Relaxed structures from a DFT study of AlH(CH3) adsorbed on Al-terminated θ-CuAl2(001) precovered with 2.2 Me-amd per nm²

They can include metastable forms and reference structures, such as a clean host or a free molecule. Learned potentials proposed many of the starting structures, and made any amorphous part.

A slab (Al81C17Cu30H40N8), relaxed in rev-vdW-DF2 with the first 60 atoms held:
176
Lattice="13.5152 0 0 0 13.5152 0 0 0 25" pbc="T T F"
Al 2.275 0.068 6
Al 5.474 0.428 6
Al 13.447 2.275 6
Al 3.131 2.635 6
Al 7.681 2.771 6
Al 10.88 3.131 6
Al 5.338 4.978 6
Al 8.537 5.338 6
Al 13.087 5.474 6
Al 2.771 5.834 6
Al 10.744 7.681 6
Al 0.428 8.041 6
Al 4.978 8.177 6
Al 8.177 8.537 6
Al 2.635 10.384 6
Al 5.834 10.744 6
Al 10.384 10.88 6
Al 0.068 11.24 6
Al 8.041 13.087 6
Al 11.24 13.447 6
Cu 0 0 7.218
Cu 9.461 1.352 7.218
Cu 5.406 2.703 7.218
Cu 1.352 4.055 7.218
Cu 10.812 5.406 7.218
Cu 6.758 6.758 7.218
Cu 2.703 8.109 7.218
Cu 12.164 9.461 7.218
Cu 8.109 10.812 7.218
Cu 4.055 12.164 7.218
Al 3.987 0.924 8.435
Al 7.186 1.284 8.435
Al 11.736 1.419 8.435
Al 1.419 1.779 8.435
Al 9.393 3.627 8.435
Al 12.591 3.987 8.435
Al 3.627 4.122 8.435
Al 6.826 4.482 8.435
Al 1.284 6.33 8.435
Al 4.482 6.69 8.435
Al 9.033 6.826 8.435
Al 12.232 7.186 8.435
Al 6.69 9.033 8.435
Al 9.889 9.393 8.435
Al 0.924 9.529 8.435
Al 4.122 9.889 8.435
Al 12.096 11.736 8.435
Al 1.779 12.096 8.435
Al 6.33 12.232 8.435
Al 9.529 12.591 8.435
Cu 0 0 9.653
Cu 9.461 1.352 9.653
Cu 5.406 2.703 9.653
Cu 1.352 4.055 9.653
Cu 10.812 5.406 9.653
Cu 6.758 6.758 9.653
Cu 2.703 8.109 9.653
Cu 12.164 9.461 9.653
Cu 8.109 10.812 9.653
Cu 4.055 12.164 9.653
Al 5.461 0.41 10.803
Al 13.422 2.26 10.785
Al 7.674 2.745 10.842
Al 10.856 3.101 10.823
Al 5.371 4.961 10.836
Al 8.53 5.272 10.766
Al 13.105 5.521 10.808
Al 2.831 5.85 10.801
Al 10.723 7.7 10.774
Al 5.011 8.215 10.789
Al 8.174 8.54 10.82
Al 2.666 10.402 10.829
Al 10.369 10.873 10.833
Al 0.109 11.242 10.767
Al 7.988 13.078 10.761
Al 11.222 13.439 10.826
Al 2.279 0.039 10.875
Al 3.135 2.597 10.876
Al 0.446 8.082 10.875
Al 5.839 10.725 10.872
Cu 9.432 1.341 12.116
Cu 1.395 4.1 12.098
Cu 10.807 5.349 12.102
Cu 6.798 6.735 12.096
Cu 2.728 8.182 12.141
Cu 8.085 10.766 12.146
Cu 4.091 12.122 12.148
Cu 5.401 2.657 12.17
Cu 12.154 9.463 12.16
Cu 13.488 13.496 12.173
Al 12.521 3.792 12.916
Al 9.132 6.905 12.916
Al 7.117 0.964 12.992
Al 1.48 1.678 13.021
Al 7.067 4.398 13.035
Al 4.509 6.691 13.02
Al 1.018 9.889 13.001
Al 11.973 11.765 12.983
Al 1.256 6.414 13.099
Al 12.22 7.16 13.097
Al 9.47 12.582 13.06
Al 3.753 4.196 13.193
Al 4.285 9.812 13.206
Al 4.134 0.818 13.29
Al 11.614 1.307 13.329
Al 9.914 9.477 13.307
Al 9.583 3.49 13.366
Al 7.026 8.869 13.381
Al 6.243 11.942 13.414
Al 1.987 12.363 13.478
Al 1.401 3.821 14.552
H 3.141 3.797 14.812
H 2.857 8.39 15.103
N 4.071 0.781 15.242
H 5.506 2.302 15.174
N 4.251 9.946 15.17
N 11.31 1.376 15.264
N 10.049 3.348 15.264
H 9.346 5.316 15.349
H 5.956 7.234 15.257
N 7.593 8.542 15.26
N 9.716 9.534 15.259
H 11.668 10.277 15.342
N 6.024 11.471 15.307
N 2.291 12.772 15.395
H 12.644 13.301 15.362
H 7.778 12.588 15.546
H 0.678 11.469 15.674
C 4.935 1.746 15.93
C 10.664 2.351 15.917
C 3.348 9.018 15.86
C 8.696 8.953 15.908
C 5.094 10.695 15.892
C 3.183 0.088 15.965
C 9.585 4.497 16.047
C 6.7 7.621 15.972
C 10.882 9.952 16.039
C 12.037 0.387 16.052
H 13.12 4.597 16.246
C 7.036 12.074 16.175
C 0.628 4.202 16.349
C 1.367 12.068 16.288
H 7.238 6.747 16.378
H 2.551 9.534 16.417
H 4.357 2.482 16.512
H 5.666 1.252 16.594
H 8.663 4.281 16.618
H 3.883 8.344 16.551
H 11.301 9.133 16.648
H 11.367 13.208 16.591
H 10.361 4.867 16.738
H 10.652 10.807 16.701
H 12.722 0.857 16.779
H 6.145 8.104 16.793
H 7.569 11.316 16.776
H 1.232 4.945 16.895
H 0.773 12.754 16.911
H 6.616 12.831 16.862
H 0.585 3.279 16.952
H 1.89 11.367 16.961
C 10.66 2.343 17.428
C 8.837 8.68 17.388
C 5.035 10.668 17.402
C 3.131 0.304 17.46
H 9.444 7.771 17.549
H 2.396 1.097 17.689
H 10.642 1.318 17.818
H 11.57 2.83 17.82
H 9.794 2.877 17.83
H 5.888 10.11 17.824
H 4.115 10.209 17.774
H 5.102 11.688 17.805
H 4.096 0.628 17.862
H 7.87 8.522 17.875
H 9.351 9.504 17.898
H 2.819 12.918 17.998

A slab (Al81C17Cu30H40N8), relaxed in rev-vdW-DF2 with the first 60 atoms held:
176
Lattice="13.5152 0 0 0 13.5152 0 0 0 25" pbc="T T F"
Al 2.275 0.068 6
Al 5.474 0.428 6
Al 13.447 2.275 6
Al 3.131 2.635 6
Al 7.681 2.771 6
Al 10.88 3.131 6
Al 5.338 4.978 6
Al 8.537 5.338 6
Al 13.087 5.474 6
Al 2.771 5.834 6
Al 10.744 7.681 6
Al 0.428 8.041 6
Al 4.978 8.177 6
Al 8.177 8.537 6
Al 2.635 10.384 6
Al 5.834 10.744 6
Al 10.384 10.88 6
Al 0.068 11.24 6
Al 8.041 13.087 6
Al 11.24 13.447 6
Cu 0 0 7.218
Cu 9.461 1.352 7.218
Cu 5.406 2.703 7.218
Cu 1.352 4.055 7.218
Cu 10.812 5.406 7.218
Cu 6.758 6.758 7.218
Cu 2.703 8.109 7.218
Cu 12.164 9.461 7.218
Cu 8.109 10.812 7.218
Cu 4.055 12.164 7.218
Al 3.987 0.924 8.435
Al 7.186 1.284 8.435
Al 11.736 1.419 8.435
Al 1.419 1.779 8.435
Al 9.393 3.627 8.435
Al 12.591 3.987 8.435
Al 3.627 4.122 8.435
Al 6.826 4.482 8.435
Al 1.284 6.33 8.435
Al 4.482 6.69 8.435
Al 9.033 6.826 8.435
Al 12.232 7.186 8.435
Al 6.69 9.033 8.435
Al 9.889 9.393 8.435
Al 0.924 9.529 8.435
Al 4.122 9.889 8.435
Al 12.096 11.736 8.435
Al 1.779 12.096 8.435
Al 6.33 12.232 8.435
Al 9.529 12.591 8.435
Cu 0 0 9.653
Cu 9.461 1.352 9.653
Cu 5.406 2.703 9.653
Cu 1.352 4.055 9.653
Cu 10.812 5.406 9.653
Cu 6.758 6.758 9.653
Cu 2.703 8.109 9.653
Cu 12.164 9.461 9.653
Cu 8.109 10.812 9.653
Cu 4.055 12.164 9.653
Al 2.282 0.059 10.819
Al 13.424 2.268 10.848
Al 3.144 2.595 10.761
Al 7.716 2.783 10.769
Al 10.883 3.137 10.846
Al 5.32 4.975 10.83
Al 8.551 5.334 10.802
Al 13.109 5.518 10.789
Al 2.758 5.849 10.841
Al 4.957 8.156 10.838
Al 8.216 8.527 10.772
Al 2.563 10.389 10.781
Al 5.819 10.729 10.827
Al 0.014 11.25 10.828
Al 8.063 13.086 10.819
Al 5.502 0.402 10.851
Al 10.77 7.679 10.883
Al 0.413 8.031 10.855
Al 10.381 10.902 10.942
Al 11.252 13.409 10.905
Cu 9.532 1.351 12.111
Cu 5.431 2.667 12.13
Cu 1.381 4.048 12.098
Cu 2.645 8.108 12.149
Cu 12.14 9.435 12.135
Cu 8.069 10.839 12.144
Cu 4.055 12.163 12.128
Cu 0.008 0.036 12.159
Cu 10.801 5.435 12.179
Cu 6.686 6.692 12.158
Al 7.21 1.238 13.03
Al 1.72 1.717 13.002
Al 12.618 3.977 12.988
Al 3.695 4.182 12.966
Al 7.154 4.35 12.994
Al 9.003 6.971 13.017
Al 6.644 9.011 13.001
Al 4.136 9.861 13.046
Al 1.744 11.861 13.018
Al 12.346 7.145 13.248
Al 11.755 1.414 13.282
Al 4.433 6.775 13.305
Al 9.862 9.444 13.261
Al 6.248 12.166 13.331
Al 4.224 0.791 13.398
Al 9.689 3.452 13.443
Al 1.521 6.223 13.365
Al 0.79 9.29 13.376
Al 12.502 11.619 13.363
Al 9.096 12.775 13.375
H 10.086 9.983 14.918
H 0.001 0.46 15.18
N 11.71 1.517 15.241
N 12.189 7.505 15.18
Al 10.61 11.648 15.151
N 4.659 0.576 15.299
H 0.305 4.818 15.327
N 2.05 5.973 15.262
H 10.757 5.996 15.261
N 4.232 6.833 15.253
H 6.252 7.373 15.33
N 0.537 8.916 15.279
N 5.935 12.127 15.264
H 3.939 2.535 15.441
N 9.985 3.105 15.365
H 7.304 10.547 15.353
H 2.455 9.705 15.546
H 8.514 4.571 15.622
C 12.856 0.91 15.935
C 3.16 6.366 15.909
C 11.159 6.779 15.919
C 13.01 8.311 15.869
C 5.26 13.069 15.932
C 10.875 2.288 15.953
C 1.058 5.214 16.028
C 5.428 7.168 16.029
C 6.645 11.105 16.035
C 4.16 1.69 16.112
C 1.537 9.556 16.136
C 9.085 3.863 16.241
H 10.316 7.43 16.216
H 13.445 1.663 16.488
H 5.954 10.376 16.495
H 1.218 10.553 16.492
H 12.557 0.108 16.629
H 3.22 1.445 16.642
H 1.506 4.35 16.55
H 5.286 8.073 16.647
H 8.349 3.21 16.743
H 5.751 6.34 16.685
H 4.908 2.035 16.845
H 0.517 5.833 16.766
H 11.563 6.285 16.822
H 7.282 11.542 16.822
H 9.626 4.44 17.009
H 1.798 8.929 17.005
C 10.567 11.823 17.146
C 12.749 8.54 17.341
C 3.232 6.213 17.411
C 5.201 12.994 17.44
C 10.958 2.282 17.462
H 11.67 8.575 17.537
H 10.28 12.842 17.453
H 9.814 11.132 17.561
H 11.532 11.585 17.623
H 3.692 5.245 17.678
H 13.185 9.486 17.678
H 4.33 0.009 17.837
H 11.539 1.438 17.842
H 11.426 3.213 17.826
H 5.153 11.952 17.778
H 9.954 2.232 17.904
H 2.239 6.243 17.871
H 3.845 7 17.864
H 6.105 13.441 17.889
H 13.171 7.732 17.963

A slab (Al81C17Cu30H40N8), relaxed in rev-vdW-DF2 with the first 60 atoms held:
176
Lattice="13.5152 0 0 0 13.5152 0 0 0 25" pbc="T T F"
Al 2.275 0.068 6
Al 5.474 0.428 6
Al 13.447 2.275 6
Al 3.131 2.635 6
Al 7.681 2.771 6
Al 10.88 3.131 6
Al 5.338 4.978 6
Al 8.537 5.338 6
Al 13.087 5.474 6
Al 2.771 5.834 6
Al 10.744 7.681 6
Al 0.428 8.041 6
Al 4.978 8.177 6
Al 8.177 8.537 6
Al 2.635 10.384 6
Al 5.834 10.744 6
Al 10.384 10.88 6
Al 0.068 11.24 6
Al 8.041 13.087 6
Al 11.24 13.447 6
Cu 0 0 7.218
Cu 9.461 1.352 7.218
Cu 5.406 2.703 7.218
Cu 1.352 4.055 7.218
Cu 10.812 5.406 7.218
Cu 6.758 6.758 7.218
Cu 2.703 8.109 7.218
Cu 12.164 9.461 7.218
Cu 8.109 10.812 7.218
Cu 4.055 12.164 7.218
Al 3.987 0.924 8.435
Al 7.186 1.284 8.435
Al 11.736 1.419 8.435
Al 1.419 1.779 8.435
Al 9.393 3.627 8.435
Al 12.591 3.987 8.435
Al 3.627 4.122 8.435
Al 6.826 4.482 8.435
Al 1.284 6.33 8.435
Al 4.482 6.69 8.435
Al 9.033 6.826 8.435
Al 12.232 7.186 8.435
Al 6.69 9.033 8.435
Al 9.889 9.393 8.435
Al 0.924 9.529 8.435
Al 4.122 9.889 8.435
Al 12.096 11.736 8.435
Al 1.779 12.096 8.435
Al 6.33 12.232 8.435
Al 9.529 12.591 8.435
Cu 0 0 9.653
Cu 9.461 1.352 9.653
Cu 5.406 2.703 9.653
Cu 1.352 4.055 9.653
Cu 10.812 5.406 9.653
Cu 6.758 6.758 9.653
Cu 2.703 8.109 9.653
Cu 12.164 9.461 9.653
Cu 8.109 10.812 9.653
Cu 4.055 12.164 9.653
Al 10.414 10.951 10.727
Al 2.312 0.107 10.758
Al 13.441 2.272 10.829
Al 3.148 2.653 10.823
Al 7.67 2.777 10.837
Al 10.876 3.111 10.82
Al 8.527 5.338 10.791
Al 13.051 5.435 10.806
Al 0.383 8.002 10.787
Al 5.011 8.182 10.83
Al 5.849 10.716 10.767
Al 0.082 11.251 10.824
Al 8.014 13.116 10.806
Al 5.482 0.437 10.87
Al 5.332 4.957 10.852
Al 2.779 5.811 10.88
Al 10.71 7.69 10.894
Al 8.193 8.513 10.882
Al 2.673 10.38 10.879
Al 11.258 13.486 10.867
Cu 0.016 0.004 12.107
Cu 10.771 5.375 12.098
Cu 6.761 6.69 12.091
Cu 2.69 8.098 12.109
Cu 12.167 9.503 12.139
Cu 8.139 10.792 12.069
Cu 4.097 12.153 12.141
Cu 9.462 1.384 12.21
Cu 5.41 2.699 12.155
Cu 1.348 4.04 12.162
Al 1.713 1.652 12.982
Al 9.09 3.757 13.024
Al 12.479 3.764 13.025
Al 0.842 6.35 13.034
Al 0.918 9.627 13.022
Al 1.827 12.116 13.042
Al 6.409 12.239 13.002
Al 9.652 12.554 12.994
Al 4.514 6.673 13.089
Al 10.019 9.786 13.196
Al 4.466 9.889 13.183
Al 7.184 1.334 13.29
Al 3.593 4.065 13.252
Al 11.879 7.301 13.34
Al 6.95 8.941 13.278
Al 4.286 0.848 13.424
Al 11.77 1.183 13.403
Al 8.901 6.602 13.414
Al 12.244 11.768 13.366
Al 6.463 4.54 13.488
Al 2.743 8.236 14.547
N 8.137 8.114 14.644
N 10.396 7.341 14.66
C 9.558 8.587 14.817
H 3.64 9.731 14.76
H 1.56 3.948 15.135
N 7.063 1.186 15.249
H 9.14 1.345 15.189
N 3.651 3.952 15.194
N 4.777 0.662 15.328
N 11.951 0.777 15.325
N 12.633 12.045 15.276
N 5.951 4.378 15.397
H 2.789 0.027 15.486
H 13.012 9.993 15.454
H 11.052 2.649 15.601
H 11.149 5.603 15.575
H 6.444 7.298 15.593
H 7.963 4.82 15.756
C 5.97 0.808 15.928
C 8.361 1.111 15.926
C 2.361 3.788 15.873
C 4.756 4.077 15.937
C 10.677 6.553 15.88
C 7.359 7.848 15.872
C 12.496 13.214 15.916
C 13.175 10.914 16.033
C 3.676 0.119 16.132
C 9.797 9.357 16.108
H 9.176 10.268 16.122
C 11.677 1.945 16.171
H 10.847 9.672 16.172
H 0.751 10.996 16.191
H 8.573 0.1 16.319
H 2.231 2.768 16.279
C 7.076 4.509 16.326
H 12.594 2.498 16.447
H 1.639 6.803 16.407
C 2.319 7.669 16.406
H 7.044 8.787 16.364
H 9.768 6.305 16.452
H 3.905 12.632 16.533
H 11.378 7.076 16.554
H 7.908 7.245 16.611
H 2.221 4.52 16.683
H 8.458 1.836 16.753
H 7.331 3.55 16.808
H 3.395 0.782 16.97
H 3.238 7.398 16.951
H 1.826 8.49 16.952
H 9.566 8.777 17.019
H 12.682 10.789 17.011
H 11.134 1.672 17.091
H 6.889 5.257 17.113
C 12.986 13.322 17.344
C 6.103 0.436 17.386
C 4.651 3.911 17.437
H 0.369 12.711 17.493
H 6.263 12.861 17.475
H 13.229 0.841 17.608
H 3.79 3.295 17.714
H 6.952 0.934 17.863
H 5.552 3.45 17.855
H 4.527 4.894 17.924
H 5.197 0.677 17.953
H 12.224 12.964 18.057

A slab (Al80C16Cu30H36N8), relaxed in rev-vdW-DF2 with the first 60 atoms held:
170
Lattice="13.5152 0 0 0 13.5152 0 0 0 25" pbc="T T F"
Al 2.275 0.068 6
Al 5.474 0.428 6
Al 13.447 2.275 6
Al 3.131 2.635 6
Al 7.681 2.771 6
Al 10.88 3.131 6
Al 5.338 4.978 6
Al 8.537 5.338 6
Al 13.087 5.474 6
Al 2.771 5.834 6
Al 10.744 7.681 6
Al 0.428 8.041 6
Al 4.978 8.177 6
Al 8.177 8.537 6
Al 2.635 10.384 6
Al 5.834 10.744 6
Al 10.384 10.88 6
Al 0.068 11.24 6
Al 8.041 13.087 6
Al 11.24 13.447 6
Cu 0 0 7.218
Cu 9.461 1.352 7.218
Cu 5.406 2.703 7.218
Cu 1.352 4.055 7.218
Cu 10.812 5.406 7.218
Cu 6.758 6.758 7.218
Cu 2.703 8.109 7.218
Cu 12.164 9.461 7.218
Cu 8.109 10.812 7.218
Cu 4.055 12.164 7.218
Al 3.987 0.924 8.435
Al 7.186 1.284 8.435
Al 11.736 1.419 8.435
Al 1.419 1.779 8.435
Al 9.393 3.627 8.435
Al 12.591 3.987 8.435
Al 3.627 4.122 8.435
Al 6.826 4.482 8.435
Al 1.284 6.33 8.435
Al 4.482 6.69 8.435
Al 9.033 6.826 8.435
Al 12.232 7.186 8.435
Al 6.69 9.033 8.435
Al 9.889 9.393 8.435
Al 0.924 9.529 8.435
Al 4.122 9.889 8.435
Al 12.096 11.736 8.435
Al 1.779 12.096 8.435
Al 6.33 12.232 8.435
Al 9.529 12.591 8.435
Cu 0 0 9.653
Cu 9.461 1.352 9.653
Cu 5.406 2.703 9.653
Cu 1.352 4.055 9.653
Cu 10.812 5.406 9.653
Cu 6.758 6.758 9.653
Cu 2.703 8.109 9.653
Cu 12.164 9.461 9.653
Cu 8.109 10.812 9.653
Cu 4.055 12.164 9.653
Al 2.271 0.05 10.835
Al 13.434 2.264 10.842
Al 3.133 2.583 10.768
Al 7.705 2.773 10.788
Al 10.893 3.135 10.84
Al 5.322 4.976 10.825
Al 8.544 5.302 10.785
Al 13.11 5.503 10.808
Al 2.768 5.835 10.827
Al 4.957 8.162 10.831
Al 8.212 8.522 10.79
Al 2.594 10.382 10.782
Al 5.806 10.739 10.827
Al 10.389 10.908 10.802
Al 0.075 11.223 10.8
Al 7.993 13.103 10.78
Al 5.456 0.413 10.863
Al 10.781 7.661 10.885
Al 0.424 8.019 10.863
Al 11.253 13.459 10.854
Cu 9.506 1.354 12.1
Cu 5.431 2.663 12.13
Cu 1.381 4.031 12.105
Cu 2.665 8.088 12.138
Cu 12.174 9.414 12.127
Cu 8.043 10.839 12.136
Cu 4.033 12.169 12.127
Cu 13.504 0.012 12.173
Cu 10.824 5.412 12.181
Cu 6.7 6.708 12.158
Al 7.226 1.175 13.013
Al 1.691 1.691 13.033
Al 12.615 3.899 13.001
Al 3.701 4.174 12.957
Al 7.121 4.363 12.998
Al 9.01 6.891 13.035
Al 6.571 9.041 12.976
Al 12.016 11.702 13.046
Al 1.697 11.849 13.022
Al 9.852 9.388 13.076
Al 4.074 9.887 13.065
Al 9.511 12.579 13.082
Al 12.412 7.117 13.216
Al 11.715 1.38 13.3
Al 4.455 6.764 13.295
Al 6.251 12.175 13.306
Al 4.227 0.793 13.401
Al 9.659 3.457 13.416
Al 1.575 6.203 13.366
Al 0.819 9.317 13.372
N 11.439 1.301 15.234
H 10.916 5.862 15.224
N 4.271 6.835 15.245
N 12.259 7.45 15.155
N 5.995 12.154 15.248
H 13.089 0.021 15.298
N 4.672 0.573 15.302
N 9.902 3.073 15.338
H 0.358 4.797 15.332
N 2.092 5.969 15.266
H 6.286 7.388 15.311
N 0.548 8.938 15.273
H 7.406 10.612 15.309
H 3.901 2.512 15.451
H 8.728 4.783 15.618
H 2.444 9.772 15.563
C 10.59 2.075 15.921
C 3.203 6.366 15.908
C 11.263 6.669 15.885
C 13.046 8.281 15.852
C 5.312 13.086 15.926
C 12.29 0.365 15.972
C 1.111 5.194 16.031
C 5.465 7.188 16.015
C 6.753 11.158 16.006
C 4.164 1.678 16.121
C 1.532 9.577 16.15
C 9.076 3.92 16.204
H 10.377 7.27 16.163
H 11.736 12.984 16.307
H 1.571 4.329 16.541
H 6.097 10.415 16.494
H 1.19 10.553 16.541
H 8.168 3.4 16.562
H 5.317 8.102 16.619
H 3.246 1.41 16.677
H 5.793 6.372 16.682
H 12.772 0.838 16.845
H 4.921 2.05 16.832
H 0.572 5.801 16.779
H 11.679 6.202 16.795
H 7.401 11.618 16.772
H 1.812 8.929 16.998
H 9.635 4.3 17.076
C 12.773 8.489 17.325
C 10.403 1.827 17.401
C 3.282 6.218 17.41
C 5.297 13.028 17.436
H 11.695 8.445 17.526
H 10.636 0.79 17.663
H 9.371 2.034 17.706
H 3.759 5.258 17.677
H 13.145 9.463 17.66
H 4.408 0.001 17.848
H 5.316 11.991 17.791
H 6.184 0.019 17.856
H 2.29 6.233 17.873
H 3.884 7.016 17.858
H 13.253 7.716 17.948
H 11.061 2.481 18
